Calculations on Na4Zn3Ni9O16 (P-1) with DFT (r2SCAN) yield a crystallographic density D_x of 5.90 g/cc, an energy relative to competing phases of 33 meV per atom and an E_coh of 4.34 eV/atom. With r²SCAN+rVV10, we obtain for Ag2HgSiSe4 (Pc) a crystallographic density D_x of 6.24 g/cc, an energy relative to competing phases of 14 meV per atom and an E_coh of 3.14 eV/atom. Calculations on BaMgPb (P4/nmm) with DFT (r2SCAN) yield a crystallographic density D_x of 5.97 g/cc, an E_coh of 2.83 eV/atom and a D(E_F) of 0.08 per eV per atom. With r²SCAN+rVV10, we obtain for Th3Zr2BBi3 (P63/mcm) a crystallographic density D_x of 10.97 g/cc, an energy relative to competing phases of 71 meV per atom, an E_coh of 5.63 eV/atom and a D(E_F) of 0.48 per eV per atom. With DFT (r2SCAN), we obtain for LiNiAsH (P-6m2) a crystallographic density D_x of 5.20 g/cc, an E_coh of 3.17 eV/atom and a D(E_F) of 0.299 per eV per atom. With DFT (r2SCAN), we obtain for Li2Sn2Te3 (R-3m) a crystallographic density D_x of 5.23 g/cc, an energy relative to competing phases of 40 meV per atom and an E_coh of 2.98 eV/atom. Calculations on AgHg2AsCl2 (I-42d) with DFT (r2SCAN) yield a crystallographic density D_x of 6.20 g/cc, an energy relative to competing phases of 47 meV per atom and an E_coh of 1.99 eV/atom. Calculations on Dy2Sc2S5 (C2/m) with DFT (r2SCAN) yield a crystallographic density D_x of 4.99 g/cc, an energy relative to competing phases of 33 meV per atom and a D(E_F) of 0.36 per eV per atom. Calculations on Cs2PdSe2 (Immm) with DFT-PBEsol yield a crystallographic density D_x of 5.66 g/cc. Calculations on Sr3Tl2Br2 (I4/mmm) with r²SCAN+rVV10 yield a crystallographic density D_x of 6.33 g/cc, an energy relative to competing phases of 76 meV per atom, an E_coh of 3.19 eV/atom and a D(E_F) of 0.33 per eV per atom. Calculations on ZrSb (P213) with r²SCAN+rVV10 yield a crystallographic density D_x of 7.83 g/cc, an energy relative to competing phases of -43 meV per atom, an E_coh of 5.22 eV/atom and a D(E_F) of 0.43 per eV per atom. With r²SCAN+rVV10, we obtain for AlB2-type BaGa2 a crystallographic density D_x of 5.40 g/cc, an energy relative to competing phases of -45 meV per atom, an E_coh of 3.35 eV/atom and a D(E_F) of 0.63 per eV per atom. With r²SCAN+rVV10, we obtain for ScI2 (P-3m1) a crystallographic density D_x of 5.00 g/cc, an E_coh of 3.66 eV/atom and a D(E_F) of 0.61 per eV per atom. Calculations on β-Ag2MoO4 with DFT (r2SCAN) yield a crystallographic density D_x of 6.21 g/cc, an energy relative to competing phases of -25 meV per atom and an E_coh of 4.56 eV/atom. In experiments on it, the density is 6.18 g/cm³ (cubic, 298 K). Calculations on LaAcGa2O6 (R32) with DFT (r2SCAN) yield a crystallographic density D_x of 8.27 g/cc, an energy relative to competing phases of 6 meV per atom and an E_coh of 5.98 eV/atom. Calculations on MgPd4Al3 (Im-3m) with DFT (r2SCAN) yield a crystallographic density D_x of 7.61 g/cc, an energy relative to competing phases of 16 meV per atom, an E_coh of 4.48 eV/atom and a D(E_F) of 0.31 per eV per atom. Calculations on Sr4PtSe3 (Pm-3m) with r²SCAN+rVV10 yield a crystallographic density D_x of 5.44 g/cc, an energy relative to competing phases of 73 meV per atom and an E_coh of 4.68 eV/atom. Calculations on ScRhAl5 (P4/mmm) with DFT-PBEsol yield a crystallographic density D_x of 4.01 g/cc and a D(E_F) of 0.31 per eV per atom. Calculations on PbPtSe (R3) with DFT (r2SCAN) yield a crystallographic density D_x of 12.02 g/cc, an energy relative to competing phases of 28 meV per atom, an E_coh of 4.13 eV/atom and a D(E_F) of 0.06 per eV per atom. Calculations on ordered Zr0.5Ti0.5B (Amm2) with DFT (r2SCAN) yield a crystallographic density D_x of 5.50 g/cc, an energy relative to competing phases of 80 meV per atom, an E_coh of 6.45 eV/atom and a D(E_F) of 0.60 per eV per atom. Calculations on PbCN2 (C2/m) with r²SCAN+rVV10 yield a crystallographic density D_x of 6.38 g/cc, an energy relative to competing phases of 67 meV per atom and an E_coh of 5.06 eV/atom. In experiments on PbCN2 (Pnma), the density is 6.8 g/cm³. With r²SCAN+rVV10, we obtain for K2BaSrAs2 (R3m) a crystallographic density D_x of 3.37 g/cc, an energy relative to competing phases of 69 meV per atom and an E_coh of 2.97 eV/atom. With DFT (r2SCAN), we obtain for YbCd2 (P6/mmm) a crystallographic density D_x of 8.93 g/cc, an energy relative to competing phases of -30 meV per atom, an E_coh of 1.75 eV/atom and a D(E_F) of 0.90 per eV per atom. Calculations on TiTa2C2 (P-3m1) with DFT (r2SCAN) yield a crystallographic density D_x of 11.56 g/cc, an E_coh of 7.90 eV/atom and a D(E_F) of 0.396 per eV per atom.